Crystal & Symmetry & System & Theory & Remark & Result \\
\hline
alpha-Al$_{2}$O$_{3}$ & R-3c, rhombohedral & C–C complex (C$_\text{Al}$–C$_\text{Al}$) & HSE06 hybrid DFT & C_Al–C_Al(-6) may not be converged; shallow levels aren't counted & lowest stable charge -6 e \\
α-ThSi2-type LaGe$_{2}$ & - & (001) surface plane, terminated by Ge over La & r2SCAN meta-GGA & - & outer atoms move out from slab middle (Ge) -0.35 Å \\
YIn3S6 & P21/m & In on Y's site & r2SCAN with HSE06 band edges & - & unpaired electrons (charge +2) 0.00; unpaired electrons (charge 0) 0.00; unpaired electrons (charge -1) 1; unpaired electrons (charge -2) 0.00 \\
Cu2MoTe4 & I-42m & - & r2SCAN+rVV10 & - & layer electron affinity 4.28 eV; layer thickness between outermost nuclei 3.10 Å; layer strain when freed 0.3 %; layer spacing in the crystal 5.88 Å; shortest contact between layers 3.97 Å \\
Ca0.625Cr0.375O & Fm-3m & random alloy & r2SCAN meta-GGA & The cell didn't keep the structure that is given, since it was strained by 5%, so its values are those of a distorted form & mean lengths of the given structures bonds (Ca–O) 2.38 Å; mean lengths of the given structures bonds (Cr–O) 2.29 Å \\
Ti$_{2}$AlN MAX phase & - & dilute Au solute & r2SCAN meta-GGA & it replaces Al; with a chemical potential of -0.78 eV for the replaced atom & heat of solution from its element -0.59 eV \\
Y$_{3}$SbO$_{7}$ & Cmcm, orthorhombic & Sb and Y on each other's sites, charge: 0 & r2SCAN meta-GGA & - & energy to exchange two nearby atoms 2.27 eV \\
GaN & - & Sn–Cd complex (Sn$_\text{Ga}$–Cd$_\text{Ga}$) & HSE06 hybrid DFT & shallow levels aren't counted & highest stable charge 1 e; lowest stable charge 0 e \\